Calculated properties

rSCAN predicts that an ultrathin sheet of rhombohedral molybdenum disulfide (1 monolayer) has an orientationally averaged effective hole mass (harmonic average) of 0.558 m_e. r2SCAN+rVV10 gives an ultrathin sheet of monoclinic Nb1 S6 Ta1 W1 (Cm) (1 monolayer) an E_vac − E_VBM of 6.0 eV. DFT-LDA gives an ultrathin sheet of alpha-titanium trichloride (2 monolayers) a work function of 5.3 eV. r2SCAN+rVV10 predicts that the (010) surface of TaW2CN2 (Amm2) (8.8 Å film) has a computed electronic band gap of 0.0 eV. r2SCAN meta-GGA gives the (11-20) surface of InAlP2 (R3m) (4.0 Å film) an E_vac − E_VBM of 6.0 eV. rVV10 gives PbGeSe2 (Pmn21) a volume of 28 Å³/atom. DFT (PBEsol) gives trigonal Ge1 O8 Si3 (P3) (remark: doubtful: the cell and its end members may not have kept one structure) a mixing enthalpy with respect to P6322 SiO2 and P6322 GeO2 of 7.189 meV atom⁻¹. DFT (PBE) predicts that V_Ta^× in orthorhombic N2 Ta1 W1 (Imm2) (periodic cell with 32 atoms) has a density of states within about 0.4 eV of the Fermi energy of 0.261 states/eV per atom.